First-principles data

## tetragonal Ni9Ru2Cr (space group P4/mmm)
HSE06 results
formation energy: 0.0 eV per atom